DFT results

## RuNiSi<sub>2</sub> (space group P2<sub>1</sub>, monoclinic), +2% [010] uniaxial strain, lateral dimensions fixed
r2SCAN results
mean distance to the nearest neighbour: 2.368 Å
shortest distance from Ni to its first shell of neighbours: 2.347 Å
longest distance from Ni to its first shell of neighbours: 2.895 Å

## W<sub>2</sub>MoSi<sub>6</sub> (space group C222, orthorhombic), +4.5% [100] uniaxial strain, lateral dimensions fixed
PBEsol results
mean distance to the nearest neighbour: 2.569 Å
shortest distance from Mo to its first shell of neighbours: 2.589 Å
longest distance from Mo to its first shell of neighbours: 2.723 Å

## ErTiC4 (space group Pmmm), on the lattice of ErHfC4
PBEsol results
mean distance to the nearest neighbour: 1.860 Å
mean distance from the Ti site to its 12 nearest neighbours: 2.375 Å

## ordered GaP<sub>0.5</sub>Sb<sub>0.5</sub> (space group R3m, rhombohedral), fixed In<sub>2</sub>PSb cell
PBE results
mean distance to the nearest neighbour: 2.625 Å
mean distance from the Ga site to its 4 nearest neighbours: 2.731 Å

## MgHgSe2 (space group Pm), +1% biaxial strain in the (001) plane, other dimensions held
PBEsol results
mean distance to the nearest neighbour: 2.609 Å
shortest distance from Mg to its first shell of neighbours: 2.587 Å
longest distance from Mg to its first shell of neighbours: 2.600 Å

## TaW<sub>2</sub>MoS<sub>8</sub> (space group Pmm2, orthorhombic), sheared by +4.5% between the [100] and [001] axes
r2SCAN+D3(BJ) results
mean distance to the nearest neighbour: 2.398 Å
shortest distance from Ta to its first shell of neighbours: 2.416 Å
longest distance from Ta to its first shell of neighbours: 2.451 Å

## NaBiS<sub>2</sub> (space group P-6m2, hexagonal)
PBEsol results
remark: doubtful
mean distance to the nearest neighbour: 2.638 Å

## Mn<sub>3</sub>Ru<sub>3</sub>Ge<sub>2</sub> (space group Amm2, orthorhombic), fixed Mn<sub>3</sub>Co<sub>3</sub>Ge<sub>2</sub> cell
PBE results
mean distance to the nearest neighbour: 2.483 Å
mean distance from the Ru site to its 12 nearest neighbours: 2.559 Å

## Co2Ag2AlSb (space group P3m1), on the lattice of Co2Ag2AlAs
PBE results
mean distance to the nearest neighbour: 2.509 Å
mean distance from the Sb site to its 4 nearest neighbours: 2.524 Å

## Ni2GeSi (space group Pmc21), +6.75% shear strain between [010] and [001]
PBE results
mean distance to the nearest neighbour: 2.307 Å
shortest distance from Si to its first shell of neighbours: 2.248 Å
longest distance from Si to its first shell of neighbours: 2.817 Å

## In5GaS6, sheet, on the lattice of In5GaSe6
PBEsol results
mean distance to the nearest neighbour: 2.491 Å
height between the outermost atoms: 4.890 Å
mean distance from the S site to its 3 nearest neighbours: 2.527 Å

## TiTa<sub>8</sub>AlC<sub>6</sub> (space group P-6m2, hexagonal), biaxially strained by +2.4% in the (0001) plane, cell otherwise fixed
PBEsol results
mean distance to the nearest neighbour: 2.305 Å
shortest distance from C to its first shell of neighbours: 2.183 Å
longest distance from C to its first shell of neighbours: 2.264 Å

## FeCo<sub>7</sub> (space group P4/mmm, tetragonal), -1.5% [100] uniaxial strain, lateral dimensions fixed
PBEsol results
mean distance to the nearest neighbour: 2.427 Å
shortest distance from Fe to its first shell of neighbours: 2.436 Å
longest distance from Fe to its first shell of neighbours: 2.477 Å

## MgZn<sub>5</sub>O<sub>6</sub> (space group P-3m1, trigonal), -3% [11-20] uniaxial strain, lateral dimensions fixed
PBE results
mean distance to the nearest neighbour: 2.125 Å
shortest distance from O to its first shell of neighbours: 2.094 Å
longest distance from O to its first shell of neighbours: 2.187 Å

## ZnGeN<sub>2</sub> (space group Pna2<sub>1</sub>, orthorhombic), fixed ZnSiN<sub>2</sub> cell
PBE results
mean distance to the nearest neighbour: 1.860 Å
mean distance from the Ge site to its 4 nearest neighbours: 1.828 Å

## TiW<sub>3</sub>Co<sub>8</sub> (space group P-4m2, tetragonal), fixed TiNb<sub>3</sub>Co<sub>8</sub> cell
PBEsol results
mean distance to the nearest neighbour: 2.454 Å
mean distance from the W site to its 16 nearest neighbours: 2.769 Å

## WMoS4, sheet
PBEsol results
mean distance to the nearest neighbour: 2.402 Å
height between the outermost atoms: 3.465 Å
lattice constant a: 3.142 Å
lattice constant b: 5.656 Å
mean distance from the S site to its 3 nearest neighbours: 2.427 Å

## RbCdF<sub>3</sub> (space group Pm-3m, cubic), fixed RbZnF<sub>3</sub> cell
PBEsol results
mean distance to the nearest neighbour: 2.222 Å
mean distance from the Cd site to its 6 nearest neighbours: 2.052 Å

## cubic ReO<sub>3</sub>, +2% [001] uniaxial strain, lateral dimensions fixed
PBEsol results
mean distance to the nearest neighbour: 1.893 Å
shortest distance from Re to its first shell of neighbours: 1.884 Å
longest distance from Re to its first shell of neighbours: 1.921 Å

## CsAu<sub>3</sub>O<sub>2</sub> (space group P-3m1, trigonal), fixed CsAg<sub>3</sub>O<sub>2</sub> cell
PBE results
mean distance to the nearest neighbour: 2.343 Å
mean distance from the Au site to its 2 nearest neighbours: 2.065 Å

## CsAgO (space group Cmcm, orthorhombic), fixed CsAuO cell
PBEsol results
mean distance to the nearest neighbour: 2.340 Å
mean distance from the Ag site to its 2 nearest neighbours: 2.027 Å

## HfZr<sub>2</sub>TaS<sub>8</sub> (space group P2/m, monoclinic), fixed HfZr<sub>2</sub>TaSe<sub>8</sub> cell
PBE+D3(BJ) results
mean distance to the nearest neighbour: 2.544 Å
mean distance from the S site to its 3 nearest neighbours: 2.556 Å

## PtPdSe<sub>2</sub>S<sub>2</sub>, 2D sheet, +1.5% uniaxial strain along the shortest lattice vector, other dimensions fixed
PBE results
mean distance to the nearest neighbour: 2.307 Å
height between the outermost atoms: 1.358 Å
shortest distance from Pt to its first shell of neighbours: 2.322 Å
longest distance from Pt to its first shell of neighbours: 2.462 Å

## FeF<sub>2</sub> (space group P4<sub>2</sub>/mnm, tetragonal), fixed CoF<sub>2</sub> cell
PBEsol results
mean distance to the nearest neighbour: 1.967 Å
mean distance from the Fe site to its 6 nearest neighbours: 2.029 Å

## In<sub>2</sub>Ga<sub>3</sub>P<sub>3</sub>As<sub>2</sub> (space group Cm, monoclinic), biaxially strained by -2.25% in the (100) plane, cell otherwise fixed
PBE results
mean distance to the nearest neighbour: 2.406 Å
shortest distance from As to its first shell of neighbours: 2.445 Å
longest distance from As to its first shell of neighbours: 2.638 Å

## MgZnTi<sub>2</sub>O<sub>6</sub> (space group R3, rhombohedral), fixed MgZnHf<sub>2</sub>O<sub>6</sub> cell
PBE results
mean distance to the nearest neighbour: 1.925 Å
mean distance from the Ti site to its 6 nearest neighbours: 2.093 Å

## Sr<sub>4</sub>RhSbO<sub>8</sub> (space group C2/m, monoclinic), +2.25% [010] uniaxial strain, lateral dimensions fixed
PBEsol results
mean distance to the nearest neighbour: 2.129 Å
shortest distance from Sb to its first shell of neighbours: 1.972 Å
longest distance from Sb to its first shell of neighbours: 2.046 Å

## TiSiO<sub>4</sub> (space group F-43m, cubic), sheared by +1.2% between the [110] and [001] axes
PBE results
mean distance to the nearest neighbour: 1.661 Å
shortest distance from Si to its first shell of neighbours: 1.632 Å
longest distance from Si to its first shell of neighbours: 1.633 Å

## NbVC (space group P3m1, trigonal), biaxially strained by +4.5% in the (11-20) plane, cell otherwise fixed
PBEsol results
mean distance to the nearest neighbour: 2.098 Å
shortest distance from C to its first shell of neighbours: 2.051 Å
longest distance from C to its first shell of neighbours: 2.232 Å

## In3AlP3Sb (space group Amm2), on the lattice of Ga3AlP3Sb
PBE results
mean distance to the nearest neighbour: 2.392 Å
mean distance from the In site to its 4 nearest neighbours: 2.492 Å

## Ti2NbVS8 (space group Pmmm), +3% shear strain between [010] and [100]
PBE results
mean distance to the nearest neighbour: 2.365 Å
shortest distance from S to its first shell of neighbours: 2.319 Å
longest distance from S to its first shell of neighbours: 2.547 Å

## Bi<sub>5</sub>Sb<sub>3</sub>Se<sub>12</sub> (space group Pm, monoclinic), sheared by +5.4% between the [100] and [010] axes
r2SCAN+D3(BJ) results
mean distance to the nearest neighbour: 2.720 Å
shortest distance from Se to its first shell of neighbours: 2.614 Å
longest distance from Se to its first shell of neighbours: 3.304 Å